At the PET-MAD-S 1.6 (machine-learned potential) level, a 2D sheet of GeSb2Se4 (space group No. 160) (1 ML) (remark: doubtful: it includes the strain energy of another functional's geometry) shows a formation energy of -0.2 eV/atom.